MACE-MPA-0 (machine-learned potential) gives the (10-10) surface of MnIr3Al2 (P-3m1, #164) (14.7 Å thick layer) a surface energy of 2.31 J/m².
r2SCAN gives Hg2ZnSeTe2 (Cm, #8) a volume of 31.0 Å³ per atom.
HSE06 predicts that the (101) surface of KMnCl3 (P4/mbm) (8.1 Å film) (remark: not the ground state) has a largest spin moment on one atom of 4.539 μB.
PBEsol gives the (11-20) surface of ordered PbS0.25Se0.5Te0.25 (R3m, #160) (8.7 Å thick layer) an ionization potential of 4.74 eV.
BEEF-vdW predicts that LuCuO3 (R-3c) has a volume of 11.0 Å³ per atom.
PBEsol predicts that a neutral Pt vacancy in PtAgF6 (R-3) (32-atom cell, from the pure elements) has a formation energy of 5.59 eV.
HSE06 gives the (101) surface of MnPt4Ni5 (P4/m, #83) (9.2 Å thick layer) (remark: doubtful: it includes the strain energy of another functional's geometry) a surface energy of 1.66 J/m².
SevenNet-l3i5 (machine-learned potential) predicts that Ba3Sr2Pt (Immm) (remark: without LO-TO splitting) has a highest zone-center phonon frequency of 111 cm⁻¹.
PBEsol predicts that the (100) surface of Ti4Al (Imma, #74) (6.6 Å thick layer) has a calculated band gap of 0.00 eV.
LDA gives the (100) surface of Al3PAs2 (I-4m2, #119) (6.0 Å thick layer) (remark: doubtful: it includes the strain energy of another functional's geometry) a surface energy of 1.01 J/m².
r2SCAN gives In2Ga3Al3Sb8 (P1) a lattice constant a of 4.406 Å, a lattice constant b of 7.646 Å and a lattice constant c of 15.18 Å.
r2SCAN predicts that a 2D sheet of TaWS2Se2 (remark: doubtful) has a work function of 5.86 eV.